Simulation summary

When Al2Ga3P4Sb in Imm2 is calculated with DFT-r2SCAN, the theoretical lowest direct bandgap is 1.102 eV.
We ran LAK on Sb4GaAs5 in I-4 and found that its theoretical lowest direct bandgap is 0.593 eV.
We ran TASK on ZnBa2TeO6 in R-3m and found that its theoretical lowest direct bandgap is 3.652 eV.
When InCuTiCl6 in P312 is calculated with vdW-DF-C09, the theoretical lowest direct bandgap is 0.388 eV.
When MgSbTe2I in C2/m is calculated with DFT (LDA), the theoretical lowest direct bandgap is 1.219 eV.
When Cs3AuGe4 in Pmmn is calculated with r²SCAN+SOC, the theoretical lowest direct bandgap is 1.098 eV.
We ran DD-RSH-CAM on C5FeSe5 in C2/c (+2% biaxial strain in the (100) plane, other dimensions held) and found that its theoretical lowest direct bandgap is 2.988 eV.
When C13H9BrN2O2Se in P2_1/c is calculated with HSE06+D3, the theoretical lowest direct bandgap is 2.516 eV.